Within r²SCAN, the wurtzite aluminum monophosphide(11-20) surface (9.7 Å thick film) is found to have an ionization potential of 6.04 eV.
Within r²SCAN, the (110) surface of 3C-SiC in F-43m (6.2 Å film, hydrogen-capped) is found to have an ionization potential of 5.37 eV.